Calculated properties

crystal; space group; case; theory; remark; result
FeCo2AlC; P4/mmm, no. 123; -; revTPSS; doubtful: it includes the strain energy of another functional's geometry; E_form -0.20 eV per atom
InGaAl4N3P3; Cm; +3% uniaxial strain along [100]; r2SCAN+D4; -; "energy difference ΔE with respect to the unstrained lattice 7.498 meV/atom; uniaxial stress σ (positive in tension) 5.148 GPa"
Mg2Hg4TeSSe4; C2/m; -; HSE06; -; DOS near EF (about ±0.4 eV) 0.243 states/eV per atom
Ti2Te; P6_3/mmc, no. 194; -; mBEEF; -; E_form -0.34 eV per atom